Calculated properties

According to DD-r²SCANH, rhombohedral ZnSiN2 in R-3m, no. 166 (+1.5% uniaxial deformation along [0001], cell otherwise fixed) has a calculated energy gap of 3.9 eV.